## ordered Sn$_{0.375}$Ge$_{0.125}$Si$_{0.5}$C (space group No. 160)
PBEsol+D3 results
remark: doubtful: it includes the strain energy of another functional's geometry
E$_{mix}$ (ref. SnSiC$_{2}$ and GeSiC$_{2}$, both R3m): 14.68 meV per atom